HSE06 run on Dion–Jacobson RbSr2Ta3O10 finished: computed smallest direct band-gap energy E_g,dir = 3.91 eV
PBE run on tetragonal AgAlSi2S6 (space group I-42d, tetragonal) finished: computed smallest direct band-gap energy E_g,dir = 3.14 eV
HSE06 run on triclinic TlMgVO4 (space group P1, triclinic) finished: computed smallest direct band-gap energy E_g,dir = 4.77 eV
r2SCAN+rVV10 run on monoclinic La(CN2)Cl (space group P21/m, monoclinic) finished: computed smallest direct band-gap energy E_g,dir = 3.96 eV
HSE06 run on tetragonal yttrium oxyiodide (space group P4/nmm, tetragonal) finished: computed smallest direct band-gap energy E_g,dir = 4.73 eV
HSE06 run on Na6ZnO4 (space group P63mc) finished: computed smallest direct band-gap energy E_g,dir = 3.18 eV
HSE06 run on monoclinic Be3H4F2 (space group C2, monoclinic) finished: computed smallest direct band-gap energy E_g,dir = 7.13 eV, mass density = 1.39 g/cm^3
r2SCAN run on orthorhombic Cu2MnO4 (space group Pmmn, orthorhombic) finished: computed smallest direct band-gap energy E_g,dir = 0.67 eV
HSE06 run on monoclinic SrTa2V2O11 (space group Cm, monoclinic) finished: computed smallest direct band-gap energy E_g,dir = 4.22 eV
HSE06 run on CaSn2Cl6 (space group Amm2) finished: computed smallest direct band-gap energy E_g,dir = 3.65 eV
r2SCAN+rVV10 run on orthorhombic iron oxybromide (space group Pca21, orthorhombic) finished: computed smallest direct band-gap energy E_g,dir = 1.54 eV
r2SCAN run on K3Na4Fe2S6 (space group C2/m) finished: computed smallest direct band-gap energy E_g,dir = 1.36 eV
r2SCAN+rVV10 run on tetragonal Rb3FeSe2I2 (space group I-4m2, tetragonal) finished: computed smallest direct band-gap energy E_g,dir = 1.07 eV
r2SCAN+rVV10 run on RbTiBr3 (space group Cmcm) finished: computed smallest direct band-gap energy E_g,dir = 0.77 eV
HSE06 run on 3R-indium monoselenide finished: computed smallest direct band-gap energy E_g,dir = 1.15 eV [expt.: smallest direct gap = 1.35 eV (rhombohedral)]
HSE06 run on zavaritskite (bismuth oxyfluoride) (space group P4/nmm, tetragonal) finished: computed smallest direct band-gap energy E_g,dir = 4.55 eV [expt.: band gap = 3.6 eV (approximate value)]